DFT results

Crystal & System & Theory & Remark & Onset of the O K-edge absorption (where the cross-section reaches 0.25 Mb) [eV] & Centroid of the O K-edge absorption (over 528 to 548 eV) [eV] & Peak energy of the O K-edge absorption (1st of 2 peaks) [eV] & Peak energy of the O K-edge absorption (2nd of 2 peaks) [eV] \\
\hline
a-InGaZnO$_{4}$ & O atom (neighbours Ga at 1.90 Å (which has 4 O), In at 2.18 Å (5 O), In at 2.23 Å (6 O), In at 2.56 Å (6 O)), melt-quench model no. 5, without defects, 1 eV smearing, energy calibration from the experimental ZnO peak position & LAK with a full core hole on r2SCAN geometries & such values missed their lab check; a learned potential made the glass & 531.98 & 538.17 & 533.3 & 538.9 \\